Calculated properties

## ordered Cd0.5Zn0.5S in No. 115
DFT-PBE results
theoretical direct band gap: 1.510 eV

## ordered In0.5Ga0.5Se in No. 164
PET-OMAD-S+D3(BJ) (machine-learned potential) results
B0: 36 GPa

## WMo2 in Fmmm, +1.5% biaxial strain in the (001) plane
DFT (r2SCAN) results
lowest optical-branch frequency at the BZ center (negative for an imaginary mode): 132.9 cm^-1

## ordered Ga1.5Al0.5S3 in No. 8
SevenNet-0 (machine-learned potential) results
Voigt–Reuss–Hill shear modulus: 25.43 GPa
Young's modulus E in the Hill approximation: 67.54 GPa
Voigt-Reuss-Hill Poisson ratio ν_VRH: 0.328
longitudinal sound velocity vl (polycrystalline): 5.228 km s⁻¹
polycrystalline shear wave velocity: 2.647 km s⁻¹
Debye temperature from elastic constants: 327.6 K